Computed values

| formula | space group | system | theory | remark | result |
|---|---|---|---|---|---|
| KNa2RbAg2Bi2 | Pm | - | DFT (r2SCAN) | doubtful | static dielectric constant κ 16.5 |
| KRb3Br2Cl2F4 | Amm2 | - | SevenNet-l3i5 (machine-learned potential) | - | Hill-averaged shear modulus GH 5.25 GPa; Young's modulus (Voigt–Reuss–Hill average) 13.92 GPa; largest normal-mode wavenumber at the simulation cell's Brillouin-zone center 327.1 cm⁻¹; alloy formation enthalpy from the Amm2 parent compounds KRb₃Cl₄F₄ and KRb₃Br₄F₄ -9.411 meV atom⁻¹; Poisson's ratio (Voigt–Reuss–Hill average) 0.327; polycrystalline P-wave velocity 2.595 km/s |
| As3 Ge1 P1 Si1 Zn2 | P1, #1 | - | MACE-MPA-0+D3(BJ) (machine-learned potential) | - | Hill-averaged shear modulus GH 31.85 GPa; Young's modulus (Voigt–Reuss–Hill average) 84.44 GPa; largest normal-mode wavenumber at the simulation cell's Brillouin-zone center 439.4 cm⁻¹; alloy formation enthalpy from the C2 parent compounds Zn₂Si₂PAs₃ and Zn₂Ge₂PAs₃ -3.773 meV atom⁻¹; Poisson's ratio (Voigt–Reuss–Hill average) 0.326; polycrystalline P-wave velocity 5.090 km/s |
| stannite Cu₂CdSnSe₄ | I4̄2m, #121 | under uniaxial strain of +3% in the [001] direction | DFT (PBEsol) | - | strain energy Es 2.513 meV atom⁻¹; uniaxial stress σ (positive in tension) 1.165 GPa |
| ZnHg2TeSSe | P21 | - | DFT (r2SCAN) | doubtful: the gap is so narrow that the bands may be inverted | electron effective mass m* 0.03 m0 |
| C4 Ca1 Y1 | Cmmm, #65 | - | HISS | without LO-TO splitting | ω_max(Γ) 1928 cm⁻¹ |
| FeRhCoSi | F-43m | +1% uniaxial strain along [001] | DFT (r2SCAN) | - | minimum optical phonon frequency ω_min at the Γ point (imaginary modes negative) 206.9 cm⁻¹ |
| Ba1 Ga1 In1 Mg2 | Fmm2, #42 | - | hybrid DFT (HSE06) | - | V/N 28.1 Å3/atom |
| Ga1 Ru1 V1 | I4mm, #107 | - | DFT (PBEsol) | - | compression modulus 214 GPa |
| Bi1 K3 Mg1 O6 Zn1 | C2, #5 | - | r2SCAN+rVV10 | - | computed minimum vertical band gap 2.307 eV |
| In1 Nb8 | Fmmm, #69 | - | hybrid DFT (HSE06) | - | formation energy per atom 0.00 eV per atom |
| Al4 Rh3 W1 | Pmmm, #47 | - | DFT (PBEsol) | - | average DOS within approximately ±0.2 eV of the Fermi level 0.354 states/eV per atom; Hill-averaged shear modulus GH 106.0 GPa; Young's modulus (Voigt–Reuss–Hill average) 271.7 GPa; Poisson's ratio (Voigt–Reuss–Hill average) 0.281; polycrystalline P-wave velocity 6.170 km/s; transverse sound velocity vt of the polycrystalline aggregate 3.402 km/s |